DFT results

Cu$_2$ZrS$_3$ (#11), freestanding sheet, 3-layer slab | rVV10 | electron affinity: 4.93 eV
SrWO4, (010) film, about 12 Å thick (on the ordered crystal's own axes), with S for the outermost O | HISS | electron affinity: 4.05 eV
AuAlS$_2$ (#166), (11$\bar{2}$0) slab, film 12.3 angstroms in thickness | SCAN | electron affinity: 4.04 eV
Zr$_3$S$_2$Se$_4$, neutral sulfur antisite on the selenium site (site 2 of 2) in a sheet, 27-atom simulation cell | DFT-LDA | electron affinity: 5.41 eV
W$_4$MoS$_6$Te$_4$, freestanding sheet | DFT (PBEsol) (remark: doubtful) | electron affinity: 3.45 eV
LiUN2 (I41/amd), (001) surface, 5.5 Å film | DFT (r2SCAN) | electron affinity: 1.68 eV
YbBr$_2$ (#58), (010) slab, film 13.5 angstroms in thickness | DFT (r2SCAN) (remark: 4f levels left out) | electron affinity: 2.54 eV
MgTe (#59), (010) slab, film 21.0 angstroms in thickness | BLYP | electron affinity: 2.96 eV
Ga2SeS, Bi substituting for Se in a sheet, 1 in 8 | hybrid DFT (HSE06) (remark: doubtful) | electron affinity: 5.42 eV
In$_3$GaSe$_3$S (#26), freestanding sheet, 2-layer slab | r²SCAN-L (remark: doubtful) | electron affinity: 4.40 eV
KAuBr3 (C2/m), (100) surface, 10.8 Å film | optB88-vdW | electron affinity: 5.08 eV
Hf$_2$FePtSb$_2$ (#122), (110) slab, film 6.6 angstroms in thickness | DFT (r2SCAN) (remark: doubtful) | electron affinity: 4.08 eV
Sr$_2$SiO$_4$ (#70), (001) slab, film 9.7 angstroms in thickness | DFT (r2SCAN) | electron affinity: 1.93 eV
Rb$_2$CdSnCl$_6$ (#148), (10$\bar{1}$0) slab, film 4.4 angstroms in thickness | DFT-LDA | electron affinity: 2.94 eV
Mg2MnCl6, neutral Mg-on-Cl antisite (next to 2 Mg and 1 Mn) in a sheet, 27-atom cell | TASK (remark: doubtful) | electron affinity: 2.70 eV
NaCaP (#216), (110) slab, film 19.0 angstroms in thickness | DFT-LDA | electron affinity: 2.79 eV
Cd$_5$SSe$_4$ (#71), (100) slab, film 7.9 angstroms in thickness | DFT (r2SCAN) | electron affinity: 4.82 eV
MgSnSi$_2$O$_6$, neutral magnesium antisite on the silicon site in a sheet, 30-atom simulation cell | SCAN+rVV10 (remark: doubtful) | electron affinity: 4.37 eV
ZrF$_4$ (#14), (001) slab, film 7.7 angstroms in thickness | sX-LDA | electron affinity: 5.34 eV
InGa$_4$Sb$_5$ (#44), (100) slab, film 8.8 angstroms in thickness | DFT (PBEsol) | electron affinity: 4.00 eV
Sr$_2$CuGe$_2$O$_7$ (#113), (100) slab, film 4.1 angstroms in thickness | SOGGA | electron affinity: 4.00 eV
SrAgBi (#62), (010) slab, film 9.9 angstroms in thickness | hybrid DFT (HSE06) | electron affinity: 3.35 eV
Ga2AlP3 (C2), (100) surface, 17.3 Å film | DFT-LDA | electron affinity: 4.53 eV
Cs$_2$AgAuCl$_6$ (#139), (100) slab, film 3.6 angstroms in thickness | DFT (r2SCAN) | electron affinity: 4.97 eV